Computed values

When Ga5N6Sc (space group C2/m) is calculated with HSE06, the mean Ga–neighbor distance (6 nearest neighbors) is 2.123 Å.
We ran r²SCAN on Ga3Ir2La2 (space group C2/m) and found that its mean Ga–neighbor distance (6 nearest neighbors) is 2.720 Å.